A Ga atom (bonded to 4 O at 1.77 to 1.93 Å) in low-density non-crystalline InGaZnO₄ (mass density 5.24 g/cm³) (no defects, quench #7) was studied in LAK on r²SCAN geometries (remark: such values missed their lab check; a learned potential made the glass), where its quadrupole interaction constant C_Q of the ⁷¹Ga nucleus equals 21.0 MHz.